DFT results

Formula; Symmetry; Functional; Result
TlNbTeO6; Ima2; r²SCAN; "energy above the hull (EAH) 0.0 meV/atom; atomization energy per atom 4.90 eV atom⁻¹; calculated density 6.30 g/cm³; ΔH_f (incl. SOC) -1.773 eV atom⁻¹"
RbSrMnBr5; C2/c; r2SCAN+U+rVV10; "Sr quadrupolar coupling constant C_Q (absolute value) 42.7 MHz; max. NQR freq. (Sr) 7.11 MHz; V_zz(Mn) -1.43 ×10²¹ V/m²; quadrupole asymmetry parameter for manganese 0.98; Mn quadrupolar coupling constant C_Q (absolute value) 11.4 MHz; max. NQR freq. (Mn) 3.03 MHz"
PtInBi; F-43m; r²SCAN; "unscreened intraband plasma energy 5.74 eV; lowest bulk plasmon energy 12.47 eV; plasmonic quality factor −ε_1/ε_2 at 633 nm 0.09; solar energy absorption of an opaque layer 37 %; visible light transmittance of a 10 nm film 20 %; average interband ε₂ between 800 and 2500 nm 31"
orthorhombic Y2RhSe; Cmcm; r²SCAN; "elastic constant C44 45.6 GPa; elastic constant C55 55.4 GPa; elastic constant C66 31.2 GPa"
Rb7SmFe6O2(PO4)8; P-1; r2SCAN+U; "P–O nearest-neighbor distance 1.52 Å; Fe–O nearest-neighbor distance 1.90 Å; Sm–O nearest-neighbor distance 2.28 Å; Rb–O nearest-neighbor distance 2.77 Å"
HfPt5Si; P4/mmm; r²SCAN; "elastic constant C11 338 GPa; elastic constant C12 215 GPa; elastic constant C13 170 GPa; elastic constant C33 387 GPa; elastic constant C44 86.9 GPa; elastic constant C66 137 GPa"
tetragonal SrAu9Al2; I41/amd; r²SCAN; volume 18.9 Å3/atom
monoclinic Sr2NbVO6; C2/m; r2SCAN+U; CBM effective mass 0.88 m_0
orthorhombic NaBaGaSe3; Pnma; r2SCAN + SOC; "valence-band spin splitting Δ_v 0.00 meV; valence-band linear Rashba/Dresselhaus spin-splitting coefficient 0.00 eV Å; conduction band spin-splitting energy 0.00 meV; SOC-induced spin-splitting parameter α (conduction band) 0.00 eV Å"
orthorhombic Ca2Pt3Ga5; Ibam; r²SCAN; "volume-specific absorption cross-section σ_abs/V of a small sphere in H₂O (400–700 nm) 21 μm²/μm³; volume-specific absorption cross-section σ_abs/V of a small sphere in H₂O (700–1350 nm) 5.4 μm²/μm³"
monoclinic NbOBr2Cl; C2; r2SCAN+rVV10 shifted to the HSE06 gap; "refractive index n along [010] at λ = 589 nm 2.20; refractive index at 589 nm for light polarized at 47° to a 2.30; RI at 589 nm (19° from the c axis) 2.51"
triclinic Li6MnV3(PO4)6; P1; r2SCAN+U; "average Bader volume per Li atom 3.2 Å3; average Bader volume per Mn atom 9.9 Å3; average Bader volume per V atom 7.6 Å3; average Bader volume per P atom 2.8 Å3; average Bader volume per O atom 15.5 Å3"